First-principles data

SevenNet-0 (machine-learned potential) run on V3Lu2O8 (space group C2/m, no. 12) finished: θ_D from the mean sound velocity = 387.4 K
HSE run on Cu2SrO3 (space group Cmmm, no. 65), In-on-Sr substitution (In_Sr), 1 of 6 replaced (remark: doubtful: this method may have relaxed the cell to another structure than the given one) finished: near-Fermi-level density of states (DOS, window half-width ≈ 0.4 eV) = 0.243 states/eV per atom
HSEsol run on RhTi2 (space group I4/mmm, no. 139) finished: near-Fermi-level density of states (DOS, window half-width ≈ 0.2 eV) = 0.319 states/eV per atom, mean Fermi speed = 5.477 10⁵ m/s
HSE run on zircon-type VHoO4, (110) surface plane, 5.0 Å thick film finished: ionization energy = 8.6 eV
r2SCAN+D3(BJ)-ATM run on Ca2HgBr6 (space group C2/m), sheet, 4 layers finished: calculated smallest valence-to-conduction band gap at the same k-point = 2.485 eV
vdW-DF3-opt1 run on Hf4ZnN2S (space group P-6m2), C substituting for N, 1 in 8 finished: near-Fermi-level density of states (DOS, window half-width ≈ 0.4 eV) = 0.305 states/eV per atom
r²SCAN run on RhMo3Nb4 (space group Pmmm, no. 47), W-on-Mo substitution (W_Mo) (14-fold site), 1 of 12 replaced finished: near-Fermi-level density of states (DOS, window half-width ≈ 0.4 eV) = 0.632 states/eV per atom
PBEsol+DMFT run on IrFe4Cr (space group F-43m, no. 216), Rh-on-Ir substitution (Rh_Ir), 1 of 4 replaced finished: max. long-lived d moment (PM state) = 3.635 Bohr magnetons, largest unscreened (instantaneous) d-shell local moment = 3.877 Bohr magnetons